At the r²SCAN level, tetragonal NiIrPt (P4mm) shows a computed E_gap of 0.0 eV. At the HSE level, monoclinic Na2AmSe3 (C2/m) shows a computed E_gap of 0.0 eV. According to r²SCAN, orthorhombic Ca7Tl3N2 (Cmmm) has a computed E_gap of 0.0 eV. According to HSE, Ag2Mo3OSe6 (P-62m) has a computed E_gap of 0.0 eV.